ε-In$_{2}$S$_{3}$, (0001) slab, 5.9 Å film
functional: PBEsol
IP: 5.92 eV

ordered KI$_{0.25}$Cl$_{0.75}$ (space group Pm-3m, no. 221), neutral K vacancy defect (next to 4 Cl and 2 I), 32-atom cell
functional: PW91
theoretical maximum gap around the Fermi energy: 3.615 eV
theoretical gap between the highest occupied and lowest unoccupied levels: 0.431 eV